DFT (PBEsol) run on Mg₄IrPtIn₂ intermetallic (space group P6̄m2, no. 187) finished: density of states within about 0.2 eV of the Fermi energy = 0.511 states/eV per atom, polycrystalline shear modulus in the Voigt-Reuss-Hill approximation = 30.88 GPa, modulus of elasticity (Hill average) = 83.27 GPa, C11 = 161.6 GPa, C12 = 107.5 GPa, C13 = 40.78 GPa
hybrid DFT (HSE06) run on MgCdPd4Ga2 (space group P4/mmm) finished: density of states within about 0.2 eV of the Fermi energy = 0.347 states/eV per atom
AM05 run on Ni₂ZnSn₄ intermetallic (space group R3̄m, no. 166) finished: density of states within about 0.2 eV of the Fermi energy = 0.385 states/eV per atom
hybrid DFT (HSE06) run on Mg4Sc5Ni (space group P4/mmm), +2% uniaxial strain along [001] finished: density of states within about 0.2 eV of the Fermi energy = 0.586 states/eV per atom, ΔE vs. the undeformed cell = 1.321 meV/atom, uniaxial stress (tension positive) = 0.864 GPa
LDA+U run on GdPdSn (space group P-62m) finished: density of states within about 0.2 eV of the Fermi energy = 0.331 states/eV per atom, spin polarization P close to the Fermi level = 3.34 %, largest single-site spin moment (m_max) = 6.927 Bohr magnetons
MS2 run on Pt3AgIn2 (space group P4/mmm) finished: density of states within about 0.2 eV of the Fermi energy = 0.404 states/eV per atom
BEEF-vdW run on TaTiMoPd intermetallic (space group P4mm, no. 99), +1.5% shear deformation between [100] and [001] finished: density of states within about 0.2 eV of the Fermi energy = 0.818 states/eV per atom, mean carrier speed at the Fermi energy = 3.388 10⁵ m/s, ΔE vs. the undeformed cell = 0.698 meV/atom, stress in shear = 0.892 GPa
r2SCAN+D3(BJ) run on Cl1 I1 (space group P2₁/c, no. 14) finished: density of states within about 0.2 eV of the Fermi energy = 0.515 states/eV per atom